Calculated properties

Q: What does HSE06 give for Li3La7(BO3)8 in P1?
A: The calculated band-gap energy is 6.46 eV.

Task: estimate the r²SCAN+rVV10 result for Ag2SnTe4Tl2 in C222, no. 21.
Answer: magnetization M 0.00 μB per atom